Computed values

PET-MAD, by classical dynamics gives TlY2CuSe4 [R3m] (element: Cu, temperature: 600, vacancies: 0) (remark: an upper limit) a log10 of the Cu tracer diffusivity (or its upper bound) at 600 K in the defect-free crystal from universal MLIP molecular dynamics of -5.94 cm²/s and a log ionic conductivity log₁₀ σ_Cu at 600 K, or its upper bound, from universal-potential MD simulations of the ideal crystal of -1.78 S/cm.